Al$_{3}$GaInSb$_{5}$ (Imm2) was studied in PBEsol+D3(BJ), where its theoretical electronic band gap equals 0.55 eV.

Ni$_{3}$PtFe$_{3}$Mn (Cm) was studied in GGA-PBEsol (remark: not the ground state), where its net spin moment equals 1.48 μB per atom.

the Cu$_{4}$YAs$_{2}$ (100) surface (P4$_{2}$/mnm) (t$_{film}$ = 7.3 Å) was studied in r²SCAN, where its electron work function equals 4.59 eV.

Within HSE12, a sheet of Pt3TeS2Se3 (Cm) (1 layer) (remark: doubtful) is found to have an EA of 3.93 eV.

Ni$_{3}$PdCo (Cm) was studied in EAM (force field), where its bulk modulus B$_{0}$ equals 162 GPa.

La$_{2}$MgCa (P4mm) was studied in r²SCAN, where its average volume per atom equals 35.3 A^3/atom.

Ni$_{2}$Ti (Fmmm) was studied in GGA-PBEsol, where its theoretical electronic band gap equals 0.00 eV.

Within r²SCAN, Pt on the Ir site in Zn$_{2}$IrSr (R3m) (substitution level 1/8) is found to have a substitution energy E$_{sub}$ of -1.17 eV.